Relaxed structures from a DFT study of one H2 molecule in amorphous WO3

They can include metastable forms, forms that only their symmetry keeps from distorting, and reference structures, such as a clean host or a free molecule. Many lattices were held, and may come from another functional. Learned potentials proposed many of the starting structures, and made any amorphous part.

A cell of the film with one added H2 (2 H, 81 O and 27 W atoms), relaxed in r2SCAN+rVV10:
110
Lattice="13.3709 -1.4436 -0.6375 -1.4466 11.2492 -0.8458 -0.6031 -0.8131 14.2125" pbc="T T T"
O 10.468 9.126 -0.847
W 4.997 8.322 -0.667
O 6.476 4.565 -0.588
O 1.647 6.709 -0.635
O 10.897 0.506 -0.506
O 12.222 4.433 -0.327
O -0.301 8.34 -0.345
W 1.426 8.788 -0.103
O 5.723 6.992 0.081
O 3.329 8.45 0.147
O 5.835 9.744 0.195
O 1.927 1.939 0.282
W 7.03 0.321 0.439
O 1.359 10.53 0.432
O 4.406 2.777 0.685
W 3.566 1.146 1.067
O 5.273 0.452 1.321
O 7.951 1.113 1.615
O 1.308 8.277 1.867
O 6.185 7.403 2.712
O 3.073 1.447 2.779
O 3.356 9.756 3.096
W 1.75 9.251 3.332
H -1.172 8.948 3.561
H -1.069 8.236 3.762
O 2.212 -0.466 4.351
O 3.183 3.355 4.421
W 6.133 7.08 4.373
O 4.421 5.959 4.487
O 6.882 5.365 4.592
W 2.522 1.441 4.722
O 1.674 8.28 4.843
O 7.689 7.857 5.026
O 5.061 8.55 5.128
O 0.962 1.892 5.233
W 3.638 4.682 5.514
O 2.058 5.77 5.516
O 7.964 3.162 5.934
O -0.419 6.833 5.915
O 3.501 1.231 6.116
O 5.252 4.137 6.218
W 7.17 4.596 6.34
W 1.167 7.143 6.428
O 8.518 5.886 6.525
O 5.916 6.735 6.706
W 8.103 7.744 6.939
O 3.256 7.675 6.997
W 4.914 8.332 6.964
O 9.628 8.473 7.083
O 2.84 4.194 7.178
O 6.84 9.042 7.216
O 0.798 8.842 7.303
O 4.545 10.047 7.659
O 1.206 6.068 8.002
O 8.149 0.694 8.342
O 11.821 4.215 8.274
O 7.177 4.523 8.257
O 0.51 3.442 8.525
W -0.022 9.85 8.622
W 1.858 4.447 8.747
O 7.787 7.039 8.74
O 0.177 -0.333 9.045
O 5.127 7.839 8.961
O 5.29 1.242 9.14
O -1.144 8.356 9.106
O 2.756 0.094 9.2
W 11.455 5.48 9.347
O 3.02 2.916 9.4
O 3.426 5.681 9.435
W 7.023 0.122 9.469
O 9.666 5.413 9.45
W 7.567 5.546 9.81
W 3.74 1.386 10.023
O 5.832 5.659 10.289
W 4.342 6.955 10.266
O 2.934 8.225 10.371
O 0.606 9.864 10.351
O 7.91 -0.947 10.583
O 1.433 4.825 10.681
O 7.225 1.498 10.83
O 7.921 3.983 10.801
O 11.05 7.28 10.94
O 8.719 9.009 10.987
O 4.433 -0.218 11.138
W 2.3 9.735 11.35
O 9.68 0.819 11.373
O 8.027 6.557 11.366
O 2.185 1.418 11.5
O 4.64 2.341 11.507
O 10.341 3.336 11.511
O -1.073 6.332 11.538
W 8.651 2.453 11.575
W 9.581 7.498 11.886
O 5.226 7.604 11.85
O 3.262 6.166 12.135
O -0.493 0.786 12.283
W 9.334 -0.701 12.364
W 1.94 4.888 12.426
O 1.178 8.41 12.397
O 3.682 9.477 12.508
W 11.261 4.621 12.559
O 0.528 3.404 12.723
W 0.911 1.634 12.752
O 9.868 5.696 12.896
O 8.276 2.48 13.228
O 3.101 3.696 13.167
O 7.722 -0.819 13.268
W 4.756 2.526 13.319
O 3.08 -0.262 13.438
O 5.791 0.99 13.609

A cell of the film with one added H2 (2 H, 81 O and 27 W atoms), relaxed in r2SCAN+rVV10:
110
Lattice="13.3709 -1.4436 -0.6375 -1.4466 11.2492 -0.8458 -0.6031 -0.8131 14.2125" pbc="T T T"
O 10.48 9.099 -0.824
O 6.481 4.539 -0.565
O 1.66 6.678 -0.609
W 5.012 8.293 -0.64
O 10.908 0.476 -0.478
O 12.229 4.403 -0.296
O -0.287 8.308 -0.313
W 1.44 8.757 -0.076
O 5.745 6.966 0.108
O 3.343 8.417 0.174
O 5.847 9.715 0.223
O 1.938 1.909 0.302
W 7.041 0.292 0.469
O 1.372 10.499 0.457
O 4.415 2.748 0.713
W 3.575 1.116 1.089
O 5.284 0.424 1.348
H 8.249 5.815 1.496
O 7.962 1.085 1.644
H 8.71 5.359 1.861
O 1.327 8.256 1.902
O 6.184 7.385 2.737
O 3.078 1.413 2.803
O 3.407 9.74 3.11
W 1.803 9.227 3.356
O 2.236 -0.512 4.381
O 3.194 3.32 4.448
W 6.141 7.053 4.397
O 4.434 5.927 4.509
O 6.894 5.339 4.614
W 2.542 1.401 4.748
O 1.705 8.256 4.866
O 7.699 7.831 5.048
O 5.069 8.52 5.154
O 0.987 1.844 5.28
W 3.651 4.65 5.538
O 2.073 5.74 5.539
O -0.401 6.816 5.931
O 7.979 3.136 5.952
O 3.538 1.19 6.13
O 5.266 4.107 6.239
W 7.184 4.569 6.359
W 1.184 7.116 6.449
O 8.531 5.859 6.546
O 5.929 6.706 6.73
O 3.271 7.645 7.026
W 8.116 7.717 6.96
W 4.928 8.303 6.992
O 9.641 8.447 7.104
O 2.854 4.164 7.202
O 6.853 9.013 7.241
O 0.815 8.814 7.328
O 4.558 10.018 7.686
O 1.217 6.038 8.023
O 11.838 4.183 8.306
O 7.191 4.495 8.276
O 8.162 0.669 8.372
O 0.523 3.412 8.548
W -0.008 9.818 8.648
W 1.87 4.418 8.77
O 7.802 7.011 8.761
O 5.141 7.81 8.988
O 0.191 -0.364 9.074
O -1.13 8.324 9.131
O 2.77 0.063 9.225
O 5.302 1.214 9.167
O 3.031 2.886 9.425
W 11.469 5.45 9.375
W 7.035 0.094 9.497
O 9.679 5.382 9.473
O 3.439 5.651 9.46
W 7.584 5.516 9.83
W 3.751 1.356 10.049
O 5.847 5.629 10.311
W 4.359 6.921 10.292
O 2.949 8.193 10.4
O 0.62 9.832 10.377
O 7.922 -0.975 10.61
O 1.445 4.797 10.704
O 7.934 3.951 10.82
O 7.234 1.467 10.861
O 11.061 7.251 10.963
O 8.727 8.979 11.014
O 4.447 -0.249 11.164
O 9.69 0.791 11.402
O 8.041 6.525 11.387
W 2.315 9.702 11.375
O 2.194 1.386 11.524
O 4.649 2.309 11.533
O 10.352 3.308 11.539
W 8.661 2.425 11.602
O -1.062 6.305 11.569
W 9.593 7.47 11.911
O 5.239 7.574 11.877
O 3.277 6.131 12.162
O -0.484 0.756 12.307
W 9.344 -0.73 12.392
W 1.951 4.858 12.45
O 1.19 8.378 12.424
O 3.695 9.446 12.537
W 11.27 4.592 12.589
O 0.536 3.375 12.743
W 0.919 1.606 12.774
O 9.88 5.669 12.923
O 3.107 3.661 13.191
O 7.733 -0.847 13.297
W 4.765 2.495 13.345
O 8.285 2.457 13.255
O 3.093 -0.293 13.464
O 5.803 0.963 13.637

A cell of the film with one added H2 (2 H, 81 O and 27 W atoms), relaxed in r2SCAN+rVV10:
110
Lattice="13.3709 -1.4436 -0.6375 -1.4466 11.2492 -0.8458 -0.6031 -0.8131 14.2125" pbc="T T T"
O 10.455 9.11 -0.858
W 4.98 8.307 -0.679
O 6.456 4.548 -0.599
O 10.877 0.486 -0.512
O -0.318 8.319 -0.35
O 12.201 4.414 -0.331
W 1.408 8.77 -0.116
O 5.706 6.977 0.071
O 3.31 8.431 0.134
O 5.814 9.729 0.186
O 1.904 1.922 0.267
W 7.007 0.306 0.431
O 1.339 10.512 0.418
O 4.383 2.76 0.672
W 3.542 1.129 1.051
O 5.25 0.436 1.308
O 7.926 1.102 1.605
O 1.299 8.265 1.862
O 6.188 7.369 2.703
O 3.049 1.426 2.765
O 3.4 9.73 3.059
W 1.793 9.23 3.315
H 9.606 4.79 3.479
H 9.942 5.405 3.727
O 2.237 -0.504 4.349
O 3.187 3.327 4.412
W 6.133 7.051 4.366
O 4.42 5.934 4.478
O 6.876 5.335 4.591
W 2.551 1.406 4.721
O 1.696 8.262 4.826
O 7.69 7.826 5.021
O 5.061 8.524 5.115
O 1.008 1.845 5.292
W 3.635 4.657 5.506
O 2.056 5.746 5.5
O 7.959 3.134 5.935
O -0.416 6.827 5.881
O 3.58 1.19 6.077
O 5.245 4.114 6.216
W 7.166 4.569 6.339
W 1.167 7.124 6.407
O 8.512 5.858 6.527
O 5.912 6.712 6.7
W 8.096 7.718 6.935
O 3.254 7.653 6.984
W 4.911 8.311 6.952
O 9.622 8.444 7.086
O 2.828 4.169 7.165
O 6.835 9.02 7.207
O 0.795 8.82 7.289
O 4.538 10.027 7.642
O 1.193 6.047 7.981
O 8.139 0.678 8.335
O 11.805 4.197 8.266
O 7.165 4.499 8.256
O 0.494 3.424 8.51
W -0.034 9.826 8.604
W 1.843 4.428 8.731
O 7.772 7.017 8.736
O 0.169 -0.357 9.017
O 5.115 7.822 8.951
O 5.275 1.223 9.129
O -1.158 8.336 9.092
O 2.744 0.076 9.185
W 11.439 5.463 9.338
O 3.004 2.897 9.388
O 9.651 5.392 9.446
O 3.411 5.665 9.42
W 7.008 0.105 9.458
W 7.551 5.525 9.807
W 3.725 1.367 10.011
O 5.814 5.639 10.283
W 4.327 6.937 10.254
O 0.591 9.846 10.335
O 2.918 8.208 10.359
O 7.892 -0.965 10.573
O 1.417 4.809 10.665
O 7.208 1.479 10.822
O 7.905 3.965 10.801
O 11.033 7.266 10.927
O 8.698 8.99 10.98
O 4.417 -0.235 11.127
W 2.282 9.717 11.336
O 9.662 0.798 11.366
O 8.01 6.539 11.36
O 2.167 1.399 11.486
O 4.623 2.324 11.494
O 10.325 3.314 11.505
O -1.092 6.315 11.531
W 8.634 2.432 11.57
O 5.208 7.588 11.84
W 9.566 7.481 11.877
O 3.245 6.147 12.123
O -0.512 0.769 12.265
W 9.314 -0.72 12.357
W 1.921 4.871 12.411
O 1.157 8.391 12.384
O 3.662 9.459 12.498
W 11.243 4.6 12.552
W 0.891 1.618 12.735
O 0.508 3.387 12.705
O 9.853 5.679 12.886
O 8.259 2.456 13.223
O 3.08 3.678 13.153
O 7.701 -0.836 13.261
W 4.736 2.509 13.306
O 3.058 -0.281 13.424
O 5.77 0.973 13.597
O 1.026 5.877 13.564

A cell of the film with one added H2 (2 H, 81 O and 27 W atoms), relaxed in r2SCAN+rVV10:
110
Lattice="12.829 -0.6131 0.3698 -0.6221 13.4066 -0.1375 0.381 -0.1346 13.0715" pbc="T T T"
O 5.024 0.075 0.179
O 6.457 2.173 0.229
O 1.452 8.751 0.419
O 5.064 10.699 0.446
O 9.044 1.386 0.556
W 10.415 0.093 0.719
W 8.034 2.98 0.793
O 8.847 7.304 0.79
O -0.137 10.895 1.024
O 2.137 6.134 1.116
W 10.177 8.33 1.095
O 10.99 12.205 1.326
O 6.217 7.413 1.394
O 3.891 8.447 1.442
O 2.838 11.73 1.481
O 7.004 4.504 1.566
W 5.73 1.16 1.802
W 2.267 7.679 1.817
O 8.376 12.41 1.782
O 9.746 9.821 2.031
H 1.692 2.648 2.054
O 7.07 10.014 2.148
O 9.371 3.424 2.231
H 1.349 2.025 2.291
W 5.534 9.04 2.325
O 10.767 0.995 2.52
W 6.513 5.973 2.508
O 10.992 7.473 2.463
O 5 13.024 2.497
O 7.172 1.817 2.583
O 4.361 2.074 2.551
O 0.737 8.211 2.785
W 11.561 11.203 2.82
O 4.517 10.414 3.056
W 8.234 11.238 3.12
O -0.147 12.874 3.161
W 3.246 11.765 3.348
O 4.988 5.534 3.379
W 10.29 2.44 3.465
O 2.944 7.161 3.514
O 3.113 0.128 3.59
O 7.798 6.277 3.589
O 5.718 8.217 3.809
O 11.833 9.585 3.788
O 10.009 11.654 3.764
O 1.943 10.82 3.89
O 11.773 3.268 4.157
W 12.062 7.774 4.225
O 7.199 12.064 4.186
W 3.342 1.828 4.307
O 3.615 3.655 4.407
O 12.008 5.882 4.439
O 1.469 5.161 4.514
W 3.214 5.546 4.456
O 8.273 9.659 4.48
O 9.255 1.984 4.732
O 4.189 12.242 4.949
O 1.658 1.901 4.953
O 10.289 7.715 5.147
O 0.034 8.624 5.407
O 4.321 1.3 5.649
O 11.842 0.482 5.67
W 12.228 4.483 5.657
W 8.832 8.588 5.786
O 3.825 9.241 5.926
O 3.607 6.03 6.03
O 0.157 3.581 6.229
O 7.604 7.505 6.248
O 11.531 10.706 6.193
W 0.23 1.723 6.304
O 10.675 4.458 6.351
O 0.114 6.338 6.581
O 2.106 11.337 6.673
W 4.378 12.954 6.657
O 1.202 0.357 7.05
O 6.476 0.333 7.056
O 9.312 9.557 7.275
W 3.179 10.026 7.287
O 4.645 11.333 7.485
W 0.132 7.907 7.56
O 1.716 8.752 7.611
W 11.039 10.376 7.782
O 3.701 0.139 7.987
O 11.604 8.545 8.014
O 10.025 12.062 8.003
O -0.257 11.656 8.24
O 12.072 1.253 8.355
W 1.424 12.66 8.389
O 3.853 9.288 8.974
O 0.002 7.236 9.117
W 11.02 0.039 9.268
O 2.277 11.298 9.251
O 1.649 0.31 9.797
O 9.577 0.746 9.835
O 10.294 10.201 9.883
O 11.205 12.615 10.471
W 3.239 9.845 10.629
O 1.444 9.256 10.877
O 4.424 11.287 11.088
W 10.701 10.787 11.501
O 3.988 8.645 11.576
O 12.444 10.522 11.877
O 2.417 10.957 12.297
O 9.625 12.11 12.338
O 8.955 3.725 12.521
O 10.101 9.439 12.488
W 0.778 9.827 12.604
O 11.992 0.799 12.913
O 12.136 8.082 13.009
W 4.215 11.638 12.951

A cell of the film with one added H2 (2 H, 81 O and 27 W atoms), relaxed in r2SCAN+rVV10:
110
Lattice="12.829 -0.6131 0.3698 -0.6221 13.4066 -0.1375 0.381 -0.1346 13.0715" pbc="T T T"
H 1.568 0.668 0.117
O 5.015 0.074 0.196
O 6.43 2.181 0.235
O 1.439 8.751 0.421
O 5.062 10.698 0.466
O 9.011 1.387 0.573
W 10.397 0.102 0.727
H 1.748 0.368 0.778
W 8.011 2.988 0.794
O 8.843 7.316 0.796
O -0.15 10.896 1.032
O 2.117 6.144 1.118
W 10.174 8.342 1.096
O 10.981 12.223 1.332
O 6.21 7.429 1.369
O 3.879 8.458 1.45
O 6.99 4.529 1.548
O 2.844 11.723 1.51
W 5.691 1.186 1.811
W 2.259 7.684 1.827
O 8.365 12.414 1.79
O 9.746 9.832 2.035
O 9.349 3.436 2.228
O 7.073 10.014 2.159
W 5.532 9.047 2.317
O 10.744 1.007 2.528
O 4.292 2.078 2.548
W 6.503 5.995 2.496
O 10.994 7.485 2.463
O 4.991 13.055 2.517
O 7.116 1.87 2.599
O 0.742 8.251 2.794
W 11.555 11.212 2.821
O 4.531 10.418 3.075
W 8.232 11.244 3.13
O -0.142 12.87 3.161
O 4.979 5.533 3.364
W 3.255 11.765 3.379
W 10.274 2.458 3.465
O 2.932 7.15 3.516
O 3.119 0.122 3.627
O 7.794 6.288 3.573
O 5.715 8.192 3.786
O 11.816 9.596 3.799
O 10.005 11.668 3.769
O 1.956 10.816 3.924
O 11.762 3.281 4.154
W 12.058 7.788 4.225
O 7.195 12.065 4.197
W 3.353 1.828 4.335
O 12.038 5.89 4.425
O 3.663 3.648 4.462
O 1.488 5.129 4.509
W 3.227 5.537 4.461
O 8.282 9.664 4.488
O 9.243 2.007 4.737
O 1.641 1.933 4.888
O 4.206 12.242 4.973
O 10.284 7.698 5.142
O 0.022 8.634 5.414
W 12.242 4.494 5.648
O 11.856 0.462 5.677
O 4.297 1.285 5.699
W 8.838 8.585 5.789
O 3.841 9.259 5.938
O 3.607 6.045 6.032
O 0.153 3.582 6.222
O 11.545 10.712 6.197
W 0.245 1.727 6.294
O 10.692 4.494 6.349
O 7.601 7.513 6.253
O 0.147 6.345 6.564
O 2.122 11.358 6.691
W 4.387 12.962 6.682
O 1.259 0.392 7.037
O 6.489 0.337 7.075
O 9.335 9.548 7.276
W 3.19 10.039 7.3
O 4.654 11.339 7.511
W 0.148 7.911 7.553
O 1.728 8.761 7.608
W 11.053 10.383 7.787
O 3.728 0.144 8.034
O 11.63 8.559 8.033
O 10.024 12.061 8.006
O -0.249 11.689 8.236
O 12.092 1.24 8.346
W 1.438 12.679 8.403
O 3.851 9.296 8.988
O 0.019 7.224 9.103
W 11.028 0.041 9.263
O 2.275 11.314 9.273
O 1.645 0.332 9.804
O 9.588 0.764 9.821
O 10.307 10.208 9.887
O 11.202 12.624 10.478
W 3.234 9.85 10.642
O 1.436 9.268 10.88
O 4.424 11.285 11.11
W 10.701 10.8 11.507
O 3.976 8.641 11.586
O 12.442 10.538 11.889
O 2.416 10.955 12.318
O 9.618 12.12 12.341
O 8.934 3.718 12.515
O 10.098 9.451 12.493
W 0.772 9.83 12.611
O 11.962 0.823 12.918
O 12.128 8.088 13.006
W 4.209 11.636 12.973

A cell of the film with one added H2 (2 H, 81 O and 27 W atoms), relaxed in r2SCAN+rVV10:
110
Lattice="12.829 -0.6131 0.3698 -0.6221 13.4066 -0.1375 0.381 -0.1346 13.0715" pbc="T T T"
O 5.003 0.09 0.193
O 6.44 2.184 0.237
O 1.441 8.765 0.429
O 5.063 10.716 0.458
O 9.014 1.385 0.581
W 10.397 0.099 0.734
W 8.022 2.991 0.799
O 8.841 7.313 0.796
O -0.15 10.902 1.037
O 2.124 6.153 1.101
W 10.172 8.339 1.099
O 10.982 12.222 1.341
O 6.207 7.431 1.37
O 3.879 8.468 1.445
O 7.004 4.534 1.55
O 2.839 11.737 1.503
W 5.696 1.194 1.811
W 2.263 7.686 1.824
O 8.365 12.413 1.801
O 9.744 9.83 2.037
O 9.362 3.436 2.231
O 7.074 10.013 2.155
W 5.528 9.051 2.316
O 10.747 1.002 2.534
W 6.51 6 2.495
O 10.989 7.481 2.467
O 4.996 13.06 2.51
O 7.119 1.877 2.604
O 4.297 2.085 2.552
O 0.739 8.232 2.795
W 11.555 11.211 2.83
O 4.53 10.427 3.065
W 8.231 11.237 3.134
O -0.146 12.869 3.175
O 4.989 5.535 3.365
W 3.249 11.769 3.37
W 10.289 2.459 3.467
O 2.941 7.147 3.507
O 3.121 0.127 3.628
O 7.799 6.304 3.572
O 5.709 8.202 3.788
O 11.819 9.589 3.801
O 10.003 11.66 3.777
O 1.951 10.815 3.911
O 11.789 3.271 4.144
W 12.057 7.78 4.227
O 7.19 12.051 4.204
W 3.361 1.832 4.337
O 12.03 5.882 4.43
O 3.673 3.653 4.472
O 1.494 5.139 4.516
W 3.236 5.54 4.464
O 8.281 9.652 4.491
O 9.261 2.015 4.744
O 1.647 1.943 4.879
O 4.199 12.238 4.968
O 10.284 7.693 5.148
O 0.017 8.627 5.417
W 12.246 4.486 5.649
O 11.861 0.471 5.677
O 4.303 1.282 5.7
W 8.837 8.577 5.795
O 3.819 9.241 5.932
O 3.618 6.056 6.031
O 0.172 3.586 6.228
O 11.517 10.742 6.189
W 0.256 1.729 6.29
O 10.684 4.444 6.325
O 7.599 7.506 6.258
O 0.112 6.341 6.575
O 2.101 11.337 6.69
W 4.389 12.949 6.678
O 1.277 0.393 7.017
O 6.495 0.316 7.073
O 9.329 9.55 7.28
W 3.172 10.023 7.295
O 4.642 11.32 7.498
W 0.123 7.913 7.56
O 1.718 8.732 7.612
W 11.036 10.41 7.781
O 3.731 0.131 8.027
H 9.956 6.021 7.989
O 11.652 8.61 8.035
O 10 12.083 8.018
O -0.268 11.727 8.228
O 12.115 1.235 8.348
W 1.431 12.683 8.399
H 9.95 6.578 8.489
O 3.836 9.295 8.99
O -0.017 7.238 9.114
W 11.033 0.056 9.273
O 2.257 11.317 9.276
O 1.642 0.35 9.788
O 9.608 0.806 9.83
O 10.297 10.217 9.888
O 11.195 12.629 10.489
W 3.229 9.86 10.643
O 1.435 9.268 10.888
O 4.415 11.302 11.102
W 10.695 10.799 11.509
O 3.981 8.662 11.592
O 12.437 10.537 11.889
O 2.408 10.97 12.315
O 9.614 12.116 12.351
O 8.949 3.717 12.517
O 10.094 9.447 12.492
W 0.77 9.837 12.615
O 11.962 0.819 12.925
O 12.128 8.091 13.013
W 4.206 11.65 12.967

A cell of the film with one added H2 (2 H, 81 O and 27 W atoms), relaxed in r2SCAN+rVV10:
110
Lattice="12.829 -0.6131 0.3698 -0.6221 13.4066 -0.1375 0.381 -0.1346 13.0715" pbc="T T T"
O 5.013 0.073 0.19
O 6.436 2.178 0.236
O 1.445 8.754 0.422
O 5.065 10.694 0.464
O 9.018 1.391 0.578
W 10.403 0.103 0.723
W 8.014 2.988 0.803
O 8.846 7.313 0.788
O -0.145 10.898 1.03
H 11.769 4.048 1.095
O 2.124 6.14 1.112
W 10.175 8.339 1.095
H 12.366 3.609 1.175
O 10.986 12.224 1.33
O 6.212 7.428 1.361
O 3.88 8.455 1.444
O 2.844 11.727 1.504
O 6.986 4.528 1.553
W 5.694 1.184 1.808
W 2.262 7.678 1.825
O 8.37 12.417 1.788
O 9.747 9.832 2.03
O 7.075 10.015 2.149
O 9.338 3.438 2.245
W 5.533 9.047 2.306
O 10.761 1.014 2.519
O 4.293 2.075 2.546
W 6.502 5.999 2.495
O 10.988 7.481 2.465
O 4.994 13.051 2.51
O 7.115 1.867 2.602
O 0.734 8.229 2.785
W 11.558 11.212 2.82
O 4.531 10.416 3.066
W 8.233 11.242 3.123
O -0.144 12.871 3.164
O 4.98 5.536 3.366
W 3.254 11.761 3.373
W 10.289 2.459 3.462
O 2.934 7.149 3.513
O 3.122 0.119 3.629
O 7.796 6.292 3.569
O 5.716 8.193 3.776
O 11.822 9.593 3.794
O 10.006 11.664 3.766
O 1.956 10.81 3.916
O 11.772 3.275 4.171
W 12.058 7.783 4.225
O 7.194 12.06 4.192
W 3.359 1.826 4.335
O 12.025 5.887 4.438
O 3.666 3.648 4.463
O 1.488 5.133 4.505
W 3.228 5.536 4.462
O 8.28 9.66 4.48
O 9.264 1.989 4.731
O 1.647 1.935 4.884
O 4.208 12.235 4.967
O 10.289 7.709 5.152
O 0.034 8.634 5.407
O 11.862 0.472 5.684
O 4.305 1.28 5.696
W 12.244 4.491 5.658
W 8.838 8.593 5.79
O 3.836 9.244 5.937
O 3.603 6.045 6.033
O 0.173 3.587 6.233
O 11.533 10.732 6.189
W 0.257 1.732 6.297
O 7.606 7.518 6.258
O 10.697 4.477 6.366
O 0.147 6.35 6.57
O 2.127 11.351 6.686
W 4.396 12.953 6.676
O 1.273 0.393 7.028
O 6.499 0.325 7.066
O 9.326 9.569 7.272
W 3.192 10.032 7.298
O 4.662 11.328 7.502
W 0.142 7.92 7.551
O 1.725 8.762 7.617
W 11.049 10.397 7.78
O 3.739 0.136 8.029
O 11.625 8.572 8.01
O 10.024 12.077 8.012
O -0.248 11.696 8.225
O 12.114 1.242 8.354
W 1.444 12.676 8.396
O 3.854 9.292 8.988
O -0.006 7.243 9.104
W 11.042 0.05 9.273
O 2.277 11.311 9.269
O 1.652 0.335 9.792
O 9.611 0.784 9.838
O 10.311 10.212 9.882
O 11.214 12.623 10.482
W 3.237 9.849 10.641
O 1.44 9.267 10.882
O 4.429 11.283 11.106
W 10.704 10.798 11.504
O 3.979 8.642 11.587
O 12.444 10.533 11.886
O 2.417 10.96 12.313
O 9.622 12.119 12.339
O 8.944 3.726 12.531
O 10.1 9.448 12.488
W 0.776 9.829 12.611
O 11.966 0.821 12.91
O 12.131 8.086 13.009
W 4.212 11.633 12.97

A cell of the film with one added H2 (2 H, 81 O and 27 W atoms), relaxed in r2SCAN+rVV10:
110
Lattice="12.829 -0.6131 0.3698 -0.6221 13.4066 -0.1375 0.381 -0.1346 13.0715" pbc="T T T"
O 5.007 0.107 0.2
O 6.445 2.198 0.24
O 1.448 8.779 0.434
O 5.073 10.735 0.467
O 9.019 1.401 0.59
W 10.407 0.117 0.741
W 8.024 3.005 0.805
O 8.846 7.331 0.809
O -0.14 10.922 1.041
O 2.143 6.171 1.108
W 10.178 8.355 1.11
O 10.993 12.245 1.349
O 6.209 7.45 1.376
O 3.884 8.496 1.457
O 2.849 11.751 1.513
O 7.006 4.551 1.551
W 5.696 1.214 1.817
W 2.271 7.705 1.831
O 8.376 12.432 1.806
O 9.755 9.85 2.044
O 9.361 3.452 2.241
O 7.085 10.032 2.16
W 5.539 9.072 2.325
O 10.756 1.027 2.54
W 6.513 6.016 2.498
O 10.994 7.497 2.478
O 5.002 13.081 2.518
O 7.115 1.903 2.61
O 4.291 2.101 2.553
O 0.743 8.244 2.798
W 11.565 11.228 2.836
O 4.546 10.451 3.077
W 8.24 11.257 3.141
O -0.137 12.885 3.185
O 4.994 5.552 3.37
W 3.26 11.786 3.381
W 10.284 2.475 3.479
O 2.947 7.167 3.516
O 3.125 0.142 3.635
O 7.803 6.318 3.574
O 5.718 8.223 3.796
O 11.831 9.607 3.805
O 10.013 11.677 3.784
O 1.966 10.827 3.922
O 11.772 3.296 4.173
W 12.067 7.799 4.237
O 7.199 12.073 4.209
W 3.357 1.849 4.341
O 12.035 5.903 4.446
O 3.67 3.67 4.469
O 1.498 5.158 4.523
W 3.238 5.557 4.469
O 8.285 9.672 4.494
O 9.248 2.02 4.746
O 1.645 1.955 4.891
O 4.209 12.263 4.978
O 10.295 7.721 5.16
O 0.036 8.65 5.422
O 11.855 0.494 5.674
O 4.3 1.306 5.706
W 12.248 4.509 5.668
W 8.84 8.597 5.799
O 3.838 9.267 5.946
O 3.623 6.068 6.038
O 0.169 3.599 6.238
O 11.522 10.729 6.202
W 0.248 1.742 6.296
O 7.608 7.517 6.256
O 10.701 4.499 6.373
O 0.151 6.363 6.582
O 2.118 11.366 6.693
W 4.387 12.98 6.687
O 1.256 0.395 7.024
O 6.486 0.359 7.083
O 9.321 9.563 7.29
W 3.19 10.053 7.306
O 4.653 11.355 7.512
W 0.146 7.93 7.566
O 1.727 8.778 7.627
W 11.041 10.398 7.794
O 3.721 0.158 8.032
O 11.623 8.576 8.031
O 10.018 12.08 8.019
O -0.256 11.702 8.235
O 12.101 1.249 8.351
W 1.431 12.691 8.4
O 3.852 9.317 8.998
O 0.009 7.251 9.119
W 11.033 0.058 9.275
O 2.27 11.334 9.278
H 6.935 2.956 9.587
O 1.633 0.354 9.789
O 9.599 0.788 9.836
O 10.303 10.222 9.895
H 7.345 2.918 10.205
O 11.202 12.636 10.489
W 3.238 9.876 10.65
O 1.441 9.289 10.893
O 4.422 11.316 11.111
W 10.699 10.81 11.516
O 3.984 8.673 11.599
O 12.44 10.551 11.895
O 2.416 10.987 12.322
O 9.625 12.132 12.359
O 8.953 3.728 12.522
O 10.098 9.46 12.501
W 0.778 9.852 12.622
O 11.967 0.839 12.928
O 12.135 8.107 13.024
W 4.213 11.665 12.977
